Computed values

Q: What does DFT-PBEsol give for ScAgS<sub>2</sub> in C2?
A: The lowest q = 0 optical phonon frequency ν<sub>opt</sub> (minus sign if imaginary) is 50.84 cm^-1, the mean clamped-ion dielectric constant is 10.44, the lattice thermal conductivity (κ<sub>xx</sub> + κ<sub>yy</sub> + κ<sub>zz</sub>)/3 at room temperature is 1.461 W/m·K, the mean phonon thermal conductivity κ<sub>ph</sub> at room temperature, excluding phonon-isotope scattering is 1.462 W/m·K and the mean long-wavelength refractive index is 3.231.

Q: What does DFT-r2SCAN give for Mg<sub>2</sub>C<sub>3</sub> in Pnnm?
A: The computed bandgap energy is 2.0 eV.

Q: What does DFT-HSE06 give for Ta2Ru in I4/mmm?
A: The computed bandgap energy is 0.0 eV.

Q: What does DFT-r2SCAN give for AuSnIn<sub>2</sub> in Pm (keeping the AuAgIn<sub>2</sub> lattice)?
A: The mean nearest-neighbour distance is 2.783 Å and the mean bond length between the Sn site and its 9 nearest neighbours is 2.942 Å.

Q: What does DFT-HSE06 give for LuSbSe in I4/mmm (remark: doubtful: differences from other cells or methods may come from unequal k-meshes, smearings or other settings)?
A: The lowest q = 0 optical phonon frequency ν<sub>opt</sub> (minus sign if imaginary) is -90.52 cm^-1.

Task: estimate the MACE-MPA-0 (machine-learned potential) result for ordered SrMo<sub>0.5</sub>W<sub>0.5</sub>O<sub>3</sub> in P-1.
Answer: average volume per atom 14 Å³/atom

Task: estimate the PET-OMAD-S (machine-learned potential) result for PdAs<sub>2</sub> in Pa-3.
Answer: E<sub>f</sub> -0.3 eV/atom

Q: What does DFT-PBEsol give for BaY4Ca in P4/mmm?
A: The c<sub>33</sub> is 38.60 GPa, the c<sub>44</sub> is 17.74 GPa, the polycrystalline Poisson's ratio ν (Hill average) is 0.281, the polycrystalline longitudinal sound velocity is 3.299 km/s, the speed of sound (shear waves, polycrystal) is 1.821 km/s and the Θ<sub>D</sub> (elastic) is 184.3 K.